Calculated properties

r²SCAN with spin–orbit coupling run on CuCrHfS4 (Imma) finished: MAE density = 0.041 MJ/m³, MCA energy = 0.034 meV per magnetic atom
r²SCAN with spin–orbit coupling run on VFe4Rh (Cmmm) finished: MAE density = 0.096 MJ/m³, MCA energy = 0.0090 meV per magnetic atom, μ₀H_a = 0.16 T, magnetic hardness parameter = 0.24, upper bound on (BH)_max = 170 kJ/m³
r²SCAN with spin–orbit coupling run on CuNi6S8 (R-3) finished: MAE density = 0.045 MJ/m³, MCA energy = 0.011 meV per magnetic atom
r²SCAN with spin–orbit coupling run on YMnO4 (I41/amd) finished: MAE density = 0.098 MJ/m³, MCA energy = 0.048 meV per magnetic atom
r²SCAN with spin–orbit coupling run on FeRh2Pt9 (P4/mmm) finished: MAE density = 2.07 MJ/m³, MCA energy = 2.3 meV per magnetic atom
r²SCAN with spin–orbit coupling run on Fe3Pt (I4/mmm) finished: MAE density = -1.05 MJ/m³, MCA energy = -0.11 meV per magnetic atom
r²SCAN with spin–orbit coupling run on VPd8 (I4/mmm) finished: MAE density = 0.10 MJ/m³, MCA energy = 0.084 meV per magnetic atom
r²SCAN with spin–orbit coupling run on PaZrMoO6 (P-31c) finished: MAE density = 0.74 MJ/m³, MCA energy = 0.55 meV per magnetic atom
r²SCAN with spin–orbit coupling run on Li2TiVO4 (P2/m) finished: MAE density = 0.038 MJ/m³, MCA energy = 0.017 meV per magnetic atom
r²SCAN with spin–orbit coupling run on Cr4GaC2As (P-6m2) finished: MAE density = -0.33 MJ/m³, MCA energy = -0.049 meV per magnetic atom
r²SCAN with spin–orbit coupling run on Co2HfGa (Fm-3m) finished: MAE density = -1.09 MJ/m³, MCA energy = -0.19 meV per magnetic atom
r²SCAN with spin–orbit coupling run on O3-lithium titanium disulfide finished: MAE density = -0.033 MJ/m³, MCA energy = -0.014 meV per magnetic atom
r²SCAN with spin–orbit coupling run on VMoFe2 (P4/mmm) finished: MAE density = 0.31 MJ/m³, MCA energy = 0.034 meV per magnetic atom, μ₀H_a = 1.1 T, magnetic hardness parameter = 0.85, upper bound on (BH)_max = 106 kJ/m³
r²SCAN with spin–orbit coupling run on CsVMo2O8 (P-3m1) finished: MAE density = 0.056 MJ/m³, MCA energy = 0.080 meV per magnetic atom
r²SCAN with spin–orbit coupling run on Fe3Ni4Zn (Pmmm) finished: MAE density = 0.53 MJ/m³, MCA energy = 0.043 meV per magnetic atom
r²SCAN with spin–orbit coupling run on Na2CaVCl6 (R3) finished: MAE density = -0.0010 MJ/m³, MCA energy = -0.0015 meV per magnetic atom
r²SCAN with spin–orbit coupling run on YMnFe (Imma) finished: MAE density = 0.17 MJ/m³, MCA energy = 0.029 meV per magnetic atom
r²SCAN with spin–orbit coupling run on Y4Fe4Co12B3C (P-6m2) finished: MAE density = -0.18 MJ/m³, MCA energy = -0.021 meV per magnetic atom
r²SCAN with spin–orbit coupling run on ZrCo2RuB (P4/mmm) finished: MAE density = -0.38 MJ/m³, MCA energy = -0.073 meV per magnetic atom
r²SCAN with spin–orbit coupling run on FeCoPt (Imm2) finished: MAE density = 1.83 MJ/m³, MCA energy = 0.22 meV per magnetic atom, μ₀H_a = 2.9 T, magnetic hardness parameter = 0.94, upper bound on (BH)_max = 515 kJ/m³
r²SCAN with spin–orbit coupling run on V3Cr2Au (P4/mmm) finished: MAE density = -0.39 MJ/m³, MCA energy = -0.041 meV per magnetic atom
r²SCAN with spin–orbit coupling run on Na2VBr2Cl2 (Cmmm) finished: MAE density = 0.033 MJ/m³, MCA energy = 0.035 meV per magnetic atom
r²SCAN with spin–orbit coupling run on Y2CoOs3 (R-3m) finished: MAE density = 1.62 MJ/m³, MCA energy = 1.0 meV per magnetic atom
r²SCAN with spin–orbit coupling run on samsonite (Ag4MnSb2S6) finished: MAE density = 0.0075 MJ/m³, MCA energy = 0.013 meV per magnetic atom
r²SCAN with spin–orbit coupling run on Mn3Co (Immm) finished: MAE density = 0.75 MJ/m³, MCA energy = 0.060 meV per magnetic atom
r²SCAN with spin–orbit coupling run on Hf3Zr3CrBi2 (P-62m) finished: MAE density = 0.21 MJ/m³, MCA energy = 0.27 meV per magnetic atom
r²SCAN with spin–orbit coupling run on V12CrSi3 (Pmmm) finished: MAE density = 0.0069 MJ/m³, MCA energy = 0.0088 meV per magnetic atom
r²SCAN with spin–orbit coupling run on NaCr5Se8 (C2/m) finished: MAE density = 0.0090 MJ/m³, MCA energy = 0.0034 meV per magnetic atom
r²SCAN with spin–orbit coupling run on MnPdPt2 (I4/mmm) finished: MAE density = 9.30 MJ/m³, MCA energy = 3.5 meV per magnetic atom
r²SCAN with spin–orbit coupling run on Ni6RhPd (P4/mmm) finished: MAE density = 0.55 MJ/m³, MCA energy = 0.046 meV per magnetic atom, μ₀H_a = 1.7 T, magnetic hardness parameter = 1.05, upper bound on (BH)_max = 124 kJ/m³
r²SCAN with spin–orbit coupling run on La2TiPd3As4 (P-4m2) finished: MAE density = -0.093 MJ/m³, MCA energy = -0.12 meV per magnetic atom
r²SCAN with spin–orbit coupling run on V3MnAl2 (P4mm) finished: MAE density = 0.12 MJ/m³, MCA energy = 0.015 meV per magnetic atom